Computed values

Zr5Sn3S (P63/mcm); r2SCAN meta-GGA; electrical resistivity due to phonon scattering at 300 K in the direction of highest conductivity, calculated with r²SCAN 27.41 μΩ-cm; ratio of the largest to the smallest principal resistivity calculated with r2SCAN 2.77; ρph(77 K) from Ziman's formula with r2SCAN 7.30 μΩ-cm; r2SCAN relative temperature coefficient of the electron-phonon resistivity, d(ln ρ)/dT, at 300 K 0.364 % per K; r2SCAN Drude scattering time τ at 300 K 16.1 fs; intraband plasma energy at the r2SCAN level 2.53 eV
BiI2Br (Imm2); r2SCAN, averaged at 300 K; ⟨mh*⟩ 1.58 mₑ